| Crystal | System | Functional | Remark | Result |
|---|---|---|---|---|
| reaction Mo((CH3)3CN)(N(CH3)2)2* → Mo(N(CH3)2)2* + (CH3)3CN* on Mo/Si-terminated tetragonal MoSi2(110) | - | r²SCAN+rVV10//rev-vdW-DF2 | this method puts whole depositions too far uphill | reaction energy (each species adsorbed separately) -0.66 eV |
| the reaction Ir(CH2CHCHCH)(Cp)* → Ir(Cp)* + CH2CHCHCH* on Ir(100) | - | rev-vdW-DF2 | this method puts whole depositions too far uphill | reaction energy (each species adsorbed separately) -0.83 eV |
| otherwise clean Si(001)-(2×1) with rebonded SB step edges | reaction Br* + H* → HBr(g) (recombinative desorption) at the two atoms of the upper terrace's last dimer (Si-Br and Ge-H), surface supercell of 4.73 nm² | RPBE//r²SCAN+rVV10 | not checked against measurements; a structure isn't fully relaxed; other bonds change too; the steps were kept buckled, though a level form with spins is lower in some methods | reaction energy (to the separated products) 1.84 eV; desorption energy of the gaseous product -0.23 eV |
| AlH2Cl* → AlHCl* + H* on Al/Cu-terminated η2-CuAl(001) (axes b < c < a) | - | optB88-vdW//rev-vdW-DF2 | this method puts whole depositions too far uphill | reaction energy (each species adsorbed separately) 0.11 eV |
| reaction Ta(NH2)Cp2* → Ta(NH2)(Cp)* + (Cp)* on N-terminated ε-TaN(10-11) | - | r²SCAN+rVV10//rev-vdW-DF2 | this method puts whole depositions too far uphill | reaction energy (each species adsorbed separately) -1.15 eV |
| the reaction Pt(CH3)3(Cp)* + H* → Pt(CH3)2(Cp)* + CH4* on Pt(111) | - | rev-vdW-DF2 | this method puts whole depositions too far uphill; an adsorbate's ring lies on the surface, and has nearly left its metal | reaction energy (each species adsorbed separately) -2.09 eV |
| the reaction Ni(CO)4* → Ni(CO)3* + CO* on Al/Ni-terminated NiAl(110) | - | RPBE//rev-vdW-DF2 | this method puts whole depositions too far uphill | reaction energy (each species adsorbed separately) -0.50 eV |
| otherwise clean 2×1-reconstructed Si(001) under an in-plane strain of −3.0% | reaction SiH2Cl* → SiH2* + Cl* (decomposition of an adsorbed fragment; the group's Cl moves to a surface Si atom that is three or more bonds from its site, and its Si atom bonds to a surface Si atom that is two bonds from its site) at the two atoms of one dimer (Si-SiH2Cl and Si-Cl), surface supercell of 2.22 nm² | r²SCAN+rVV10 | not checked against measurements; a state with two lone dangling bonds may have a lower, spin-polarized form; the reference surface relaxed to a lower form | reaction energy -0.53 eV |
| the reaction SiH4* → SiH3* + H* on Co/Si-terminated CoSi(100) precovered with 3.4 CO per nm² | 1.17 nm² cell | optB88-vdW//rev-vdW-DF2 | not checked against measurements; it may split as it lands | reaction energy (each species adsorbed separately) -0.21 eV |
| HCO* → CO* + H* step on Al-terminated D0₂₃-ZrAl3(110) | - | rev-vdW-DF2 | not checked against measurements | reaction energy (each species adsorbed separately) 0.27 eV |
| surface dissociation step AlH2Cl* + * → AlHCl* + H* on Al/Ru-terminated RuAl(110) | - | rev-vdW-DF2 | this method puts whole depositions too far uphill | reaction energy (each species adsorbed separately) 0.02 eV |
| uncovered monoclinic HfO2 (-111) | etch step *HfBr + HBr(g) → *HfBr-Br + H (on 1 O), where Br is shared with Hf (HBr splitting its H-Br bond; once the site has reacted with 1 HBr), cell area 1.31 nm² | r²SCAN+rVV10 | not checked against measurements; other bonds change too; the product isn't quite the equation's | reaction energy (from the separated reactants to the product) -1.03 eV |
| the reaction Hf(CpH)(NH2)Cl2* → Hf(CpH)Cl2* + NH2* on Hf/N-terminated HfN(100) | - | r²SCAN+rVV10//rev-vdW-DF2 | this method puts whole depositions too far uphill | reaction energy (each species adsorbed separately) 0.49 eV |
| reaction Ru(dmpd)2* + O* → Ru(CH3C(CH2)CC(CH2)CH3)(dmpd)* + OH* on Ru(10-11) | dmpd: 2,4-dimethylpentadienyl | rev-vdW-DF2 | this method puts whole depositions too far uphill; close to its periodic image, so may depend on the cell's size | reaction energy (each species adsorbed separately) -3.06 eV |
| diamond(100)-(2×1), with one H on each dimer atom | etch step (*C)2(*CH)CH → the surface without it + CH2(g) (CH2 leaving, with its neighbour's H), 1.01 nm² cell | r²SCAN+rVV10 | not checked against measurements | reaction energy (to the separated products, at the best site found) 10.43 eV |
| the reaction CH3CCHC(CH3)O* → CH3CCHCCH3* + O* on Al-terminated Ni2Al3(10-11) | - | r²SCAN+rVV10//rev-vdW-DF2 | not checked against measurements | reaction energy (each species adsorbed separately) -1.59 eV |
| BSG oxide with a 4:15 B-to-Si atomic ratio (simulation cell Si30B8O72) | reaction Si-O + HCl → Si-Cl + H-O of one molecule with one Si-O bond, one typical bond, r = 1.61 Å, θ(Si–O–Si) = 144°, nearest neighbors of attacked Si: 4 O, of leaving O: 2 Si | PBE0-D3(BJ) on r²SCAN+rVV10 geometries | the same calculation in r2SCAN+rVV10 missed its lab check on reaction energies; the glass is a bond-switching model | reaction energy (from the free gas and the empty glass, negative if favourable) 0.85 eV |
| the reaction CH2CHCHC* → CHCHCHC* + H* on Al/Cu-terminated θ-CuAl2(101) | - | optB88-vdW//rev-vdW-DF2 | not checked against measurements; the surface itself rearranges | reaction energy (each species adsorbed separately) 0.26 eV |
| decomposition of surface-bound H2O2 to surface-bound OOH and H on Rh(111) with 11.9 coadsorbed O atoms per nm² | A = 1.01 nm² | optB88-vdW//rev-vdW-DF2 | not checked against measurements; the layer rearranges into a higher form than its reference, and a lower one may exist; an adsorbed state may be short-lived | reaction energy (each species adsorbed separately) 1.08 eV |
| amorphous SiO2 with an areal OH density of 4.1 groups/nm² | reaction O-H* + O-Ni(acac)* → (O)2Ni* + Hacac (later ligand exchange; following O-H* + Ni(acac)2 → O-Ni(acac)* + Hacac; the grafted Ni is bonded to one O, one OH and one Si of the surface), surface supercell of 1.45 nm² | rev-vdW-DF2//r²SCAN+rVV10 | not checked against measurements; a structure isn't fully relaxed; one patch of a glass that a learned potential made | reaction energy (to the separated products, at the best site found) 2.57 eV |
| decomposition of SiHI2* to SiI2* + H* over silicon-terminated Mo3Si(110) with preadsorbed oxygen (5.9 atoms/nm²) | A = 1.35 nm² | optB88-vdW//rev-vdW-DF2 | not checked against measurements; the layer rearranges into a higher form than its reference, and a lower one may exist; an adsorbed state may be short-lived | reaction energy (each species adsorbed separately) 0.55 eV |
| the reaction CH3CHOH* → CH3CHO* + H* on Ni(111) | - | optB88-vdW//rev-vdW-DF2 | not checked against measurements | reaction energy (each species adsorbed separately) -0.46 eV |
| unterminated a-Al2O3 slab | etch step (*Cl)(*O)(*OH)2AlCl2 → the surface without it + AlCl3(g) (AlCl3 leaving; once the site has reacted with 3 HCl), at the Al that starts bonded to O at 1.87, O at 1.94, O at 1.99, Cl at 2.25, Cl at 2.35 and Cl at 2.43 Å, whose 1.94 Å bond breaks, whose 1.87 Å bond breaks, whose 1.99 Å bond breaks, 1.11 nm² cell | rev-vdW-DF2//r²SCAN+rVV10 | not checked against measurements; one patch of a glass that a learned potential made | reaction energy (to the separated products) 2.44 eV; desorption energy of the gaseous product 2.25 eV |
| amorphous MgSiO3 | reaction Si-O + HBr → Si-Br + H-O of one molecule with one Si-O bond, at one 1.64 Å bond picked for a low transition state, with the attacked Si bonded to 4 O, and the leaving O to 2 Si and 1 Mg at angles of 124° and 130° to the bond | PBE0-D3(BJ) on r²SCAN+rVV10 geometries | the same calculation in r2SCAN+rVV10 missed its lab check on reaction energies; a learned potential made the glass; other bonds change too; the search is unsure in glasses with a metal | reaction energy (from the free gas and the empty glass, negative if favourable) 1.64 eV |
| F-terminated Ge(111) with one F per top-layer Ge atom | etch step (*Ge)2GeF2 + HCl(g) → (*Ge)GeClF2 + *GeH (HCl breaking the Ge-Ge back bond; once the site has reacted with 1 F2), cell area 1.25 nm² | HSE06-D3(BJ)//r²SCAN+rVV10 | not checked against measurements; an adsorbed atom starts beneath the surface; other bonds change too | reaction energy (from the separated reactants to the product) 0.05 eV |
| the reaction cyclo[C(CHCH3)CHCHCHCH]* → cyclo[C(CCH3)CHCHCHCH]* + H* on Co/Si-terminated CoSi2(110) | - | rev-vdW-DF2 | not checked against measurements; the surface itself rearranges | reaction energy (each species adsorbed separately) 0.05 eV |
| β-Si3N4(0001) with 6.0 NH2 and 6.0 NH per nm² | reaction N-Zr(NEtMe)3* + N2H4 → N-Zr(NEtMe)2(NHNH2)* + HNEtMe (co-reactant's ligand exchange; following N-H* + Zr(NEtMe)4 → N-Zr(NEtMe)3* + HNEtMe; the grafted Zr is bonded to one NH and one NH2 of the surface), 1.50 nm² cell | HSE06-D3(BJ)//r²SCAN+rVV10 with a ωB97M-V cluster correction | not checked against measurements | reaction energy (from the separated reactants to the separated products) 0.28 eV; reaction energy (from the separated reactants to the adsorbed products, before desorption) 0.21 eV; desorption energy of the gaseous product 0.07 eV |
| Zr2Al2O7 (amorphous) | reaction Zr-O + H2 → Zr-H + H-O of one molecule with one Zr-O bond, for one 2.23 Å Zr–O bond chosen for its low-energy transition state, attacked Zr coordinated by 7 O, leaving O by 3 Zr, Zr–O–Zr angles 87° and 146° to that bond | rev-vdW-DF2 on r²SCAN+rVV10 geometries | the same calculation in r2SCAN+rVV10 missed its lab check on reaction energies; a learned potential made the glass; other bonds change too; the search is unsure in glasses with a metal | reaction energy (from the free gas and the empty glass, negative if favourable) 0.67 eV |
| otherwise uncovered (110) surface of InAs | reaction Cl* + H* → HCl(g) (recombinative desorption) at two top atoms that face each other across a trough (In-Cl and As-H), surface supercell of 1.57 nm² | r²SCAN+rVV10 | not checked against measurements | reaction energy (to the separated products) 1.05 eV; reaction energy (to the adsorbed products, before desorption) 0.48 eV; desorption energy of the gaseous product 0.57 eV |
| bare Cu(100) | reaction CoCp(CO)2 → Co(C5H5)(CO)* + CO* (dissociative adsorption), 1.01 nm² cell | RPBE//r²SCAN+rVV10 | not checked against measurements | reaction energy (from the separated reactants to the product) 0.30 eV |
| a-Si2N2O (1.7 NH2 nm⁻², 3.4 OH nm⁻², 3.4 NH nm⁻²) | etch step (*NH)2(*O)SiF + HF(g) → (*NH)2SiF2 + *OH (HF breaking the Si-O back bond, with a neighbouring group of the surface as the proton's relay), Si site with initial bond lengths Si–F 1.59 Å, Si–O 1.64 Å, Si–N 1.69 and 1.71 Å, 1.64 Å bond cleaved, 1.18 nm² cell | r²SCAN+rVV10 | not checked against measurements; its edge-sharing tetrahedra may be unusually reactive; one patch of a glass that a learned potential made; one site of one small amorphous model; the surface is metastable, as it has a lower form | reaction energy (from the separated reactants to the product) -0.76 eV |
| surface reaction cyclo[C(CH3)(SiH3)CHCHCHCH]* → cyclo[C(CH3)(SiH2)CHCHCHCH]* + H* over the Si-terminated (210) facet of HfSi (axes b < c < a) | - | rev-vdW-DF2 | not checked against measurements | reaction energy (each species adsorbed separately) 0.07 eV |